First-principles data

* CoPt (P-3m1, trigonal): MACE-MPA-0 (machine-learned potential) (remark: without LO-TO splitting) highest optical phonon frequency at Γ 270 cm^-1
* NbTi₂SnS₈ (C2, monoclinic): rVV10 (remark: without LO-TO splitting) highest optical phonon frequency at Γ 352 cm^-1
* Mn₂FePdNi₂ (P4mm, tetragonal): SevenNet-0 (machine-learned potential) (remark: doubtful: it relaxed to a cell whose proportions differ from the given one's by over 8%; without LO-TO splitting) highest optical phonon frequency at Γ 297 cm^-1
* TiTa2Se4 (C2/m): PET-OMat-S (machine-learned potential) (remark: without LO-TO splitting) highest optical phonon frequency at Γ 261 cm^-1